First-principles data

We ran r2SCAN+rVV10 on MoGeO2 (space group P3m1, no. 156) and found that its density of electronic states g(E) within roughly 0.2 eV on either side of the Fermi level is 0.353 states/eV per atom and its Fermi-surface average of v_F is 5.923 10⁵ m/s. We ran optB88-vdW on Sr2Au3Ag4 (space group Fmmm) (-1.5% uniaxial strain along [001]) and found that its density of electronic states g(E) within roughly 0.2 eV on either side of the Fermi level is 0.341 states/eV per atom. We ran HISS+SOC on Ta3MoN2 (space group P3m1, no. 156) (-1.5% (0001) biaxial strain) and found that its density of electronic states g(E) within roughly 0.2 eV on either side of the Fermi level is 0.407 states/eV per atom, its strain energy is 3.760 meV/atom and its average in-plane normal stress (+ tensile, − compressive) is -2.463 GPa. We ran PBEsol on L12 Pt3Sn (space group Pm-3m) (-2% uniaxial strain along [111]) and found that its density of electronic states g(E) within roughly 0.2 eV on either side of the Fermi level is 0.310 states/eV per atom, its Fermi-surface average of v_F is 3.042 10⁵ m/s, its strain energy is 4.216 meV/atom and its σ_uniaxial (tensile > 0) is -4.327 GPa. When ZrTiVN3 (space group P3m1, no. 156) (-1.5% (11-20) biaxial strain) is calculated with r2SCAN, the density of electronic states g(E) within roughly 0.2 eV on either side of the Fermi level is 0.504 states/eV per atom, the strain energy is 8.210 meV/atom and the average in-plane normal stress (+ tensile, − compressive) is -8.555 GPa. When Fe3CoPtNi5 (space group Pm) is calculated with r2SCAN, the density of electronic states g(E) within roughly 0.2 eV on either side of the Fermi level is 0.650 states/eV per atom, the spin polarisation near the Fermi level is -53.17 % and the largest on-site spin moment is 3.037 Bohr magnetons. When Cu4GeSb3 (space group Pm-3m, no. 221) is calculated with GAM (remark: doubtful), the density of electronic states g(E) within roughly 0.2 eV on either side of the Fermi level is 0.484 states/eV per atom. When CsCl-type cobalt monosilicide (space group Pm-3m, no. 221) is calculated with WC, the density of electronic states g(E) within roughly 0.2 eV on either side of the Fermi level is 0.899 states/eV per atom, the Fermi-surface average of v_F is 2.479 10⁵ m/s, the spin polarisation near the Fermi level is -54.06 % and the largest on-site spin moment is 0.487 Bohr magnetons.